DFT results

At the vdW-DF3-opt1 level, Sn2Ge3Si3 (space group R3m, no. 160) (remark: doubtful: it includes the strain energy of another functional's geometry) shows an energy of formation of 0.10 eV per atom.

According to HSE06, Sc2PdRh (space group P4/mmm, no. 123) has an elastic constant C13 of 105.0 GPa, an elastic constant C33 of 186.3 GPa, an elastic constant C44 of 52.93 GPa, a Poisson's ratio (Hill average) of 0.333, a longitudinal speed of sound in a polycrystal of 5.247 km/s and a transverse speed of sound in a polycrystal of 2.625 km/s.

According to MACE-MPA-0 (machine-learned potential), tantalum monosulfide (space group P63/mmc, no. 194) (remark: without LO-TO splitting) has a top optical phonon of 399 cm⁻¹.

At the HSE06 level, W4Ti2C3Si3 (space group P3m1, no. 156) shows a calculated band gap of 0.00 eV.

According to LDA, TaRh2 (space group P63/mmc) has a density of states within about 0.2 eV of the Fermi level of 0.886 states/eV per atom.

At the r2SCAN+D3(BJ) level, beta-indium monoselenide (under uniaxial strain of +0.5% in the [11-20] direction) shows a volume of 29.7 Å³ per atom.

According to r2SCAN, TiWRuC (space group P-6m2, no. 187) has a lattice constant a of 2.958 Å, a lattice constant c of 13.33 Å, a density of 11.34 g/cm³ and a mean distance to the nearest neighbour of 2.256 Å.

At the r2SCAN+SOC level, LiRhIn2 (space group Fm-3m) shows a calculated band gap of 0.00 eV.

At the HSE06 level, InGaPSb (space group Cc, no. 9) shows a density of 5.195 g/cm³, a mean distance to the nearest neighbour of 2.502 Å, a lattice constant a of 8.523 Å, a lattice constant b of 8.522 Å, a lattice constant c of 7.261 Å and a β of the conventional cell of 125.1 °.

At the r2SCAN level, TiNbGa2As2 (space group P4mm, no. 99) (with the lattice vectors of TiNbSi2As2) shows a lowest optical phonon at the zone centre (negative if imaginary) of 94.62 cm⁻¹.

At the PBEsol level, In4AlP5 (space group R3m, no. 160) shows an elastic constant C13 of 39.88 GPa, an elastic constant C33 of 132.6 GPa, an elastic constant C44 of 30.00 GPa, a Poisson's ratio (Hill average) of 0.290, a Vickers hardness (empirical estimate) of 5.173 GPa and a longitudinal speed of sound in a polycrystal of 5.148 km/s.

According to PBEsol+DMFT, NbAuAl2 (space group P4/mmm, no. 123) (with the lattice vectors of NbRhAl2) has a largest lasting moment of a d shell in the paramagnet of 0.059 μB, a largest instantaneous moment of a d shell of 1.705 μB and a mass enhancement of the quasiparticles of 1.073.

According to LDA+SOC, LaPd2Sb (space group R-3m, no. 166) has a density of states within about 0.2 eV of the Fermi level of 0.403 states/eV per atom and a mean Fermi velocity of 6.057 10⁵ m/s.

At the LDA (VWN) level, sodium hexafluorozirconate (space group P-31m, no. 162) shows a mean electron mass of 5.48 electron masses.

At the PBEsol level, MgGeAs2 (space group Pna21) shows a volume of 24.7 Å³ per atom.

According to HSE06, Cu2ZnAsS4 (space group I-42m) has a density of states within about 0.2 eV of the Fermi level of 0.307 states/eV per atom.

At the PBEsol level, Cd2TiO4 (space group C2/m) shows an energy of formation of -1.88 eV per atom.

At the PBEsol on HSE06 bands with spin–orbit coupling level, Y2Se2Te (space group P-3m1, no. 164) shows an electron mobility at 300 K (mean over directions) of 66.97 cm²/(V s), an electron mobility at 300 K (in the basal plane) of 67.62 cm²/(V s), an electron mobility at 300 K (along c) of 65.67 cm²/(V s), a hole mobility at 300 K (mean over directions) of 104.0 cm²/(V s), a hole mobility at 300 K (in the basal plane) of 96.22 cm²/(V s) and a hole mobility at 300 K (along c) of 119.7 cm²/(V s).

At the r2SCAN level, TiWSe2Te2 (space group P-6m2, no. 187) shows a density of states within about 0.2 eV of the Fermi level of 0.291 states/eV per atom.

According to r2SCAN+D3(BJ), Ti2Mo2S5Te3 (space group P3m1, no. 156) (under uniaxial strain of +2.25% in the [1-100] direction) (remark: without LO-TO splitting) has a top optical phonon of 430 cm⁻¹.

According to r2SCAN, CaCdBi (space group I4/mmm, no. 139) has a density of states within about 0.2 eV of the Fermi level of 0.223 states/eV per atom.

At the PBEsol level, TaPd2 (space group I4/mmm, no. 139) shows a lowest optical phonon at the zone centre (negative if imaginary) of 128.6 cm⁻¹.

At the PBEsol level, HgNi (space group Pm-3m, no. 221) (biaxial ε_∥ = -2.25%, (001) plane) (remark: without LO-TO splitting) shows a top optical phonon of 195 cm⁻¹.

According to r2SCAN+SOC, Mg2ScPd2 (space group C2/m, no. 12) has a density of states within about 0.2 eV of the Fermi level of 0.460 states/eV per atom.